Computed values

Task: estimate the DFT-r2SCAN result for a (111)-cut slab of VPd₃ (roughly 11 Å in thickness, outermost Pd sites occupied by Zn).
Answer: density of states within about 0.2 eV of the Fermi energy 0.724 states/eV per atom, spin polarisation in the vicinity of the Fermi level 38.47 % and largest local magnetic moment (spin contribution) 2.552 μ_B

Task: estimate the optB86b-vdW result for the (110) face of cubic MgScRhPd (space group F4̄3m) (4.5 Å thick film).
Answer: density of states within about 0.2 eV of the Fermi energy 0.390 states/eV per atom

Task: estimate the r2SCAN+rVV10 result for the (0001) face of hexagonal Co₃PtNi₃ (space group P6₃/m) (8.2 Å thick film).
Answer: density of states within about 0.2 eV of the Fermi energy 0.973 states/eV per atom, spin polarisation in the vicinity of the Fermi level -69.87 % and largest local magnetic moment (spin contribution) 2.105 μ_B

Q: What does DFT-r2SCAN give for the (111) face of cubic tricopper silicide (Cu₃Si) (space group Pm3̄m) (6.2 Å thick film)?
A: The density of states within about 0.2 eV of the Fermi energy is 0.378 states/eV per atom.